Hf substituting for Sb in In3SbS6 (space group P21/m) (1 in 4) was studied in r2SCAN, where its substitutional energy equals -3.2 eV.

A neutral Se monovacancy (V_Se) in Hf4AlC2Se (space group P-6m2, #187) (32-atom cell, from the pure elements) was studied in MS-PBEl (remark: doubtful: it includes the strain energy of another functional's geometry), where its defect formation energy equals 3.4 eV.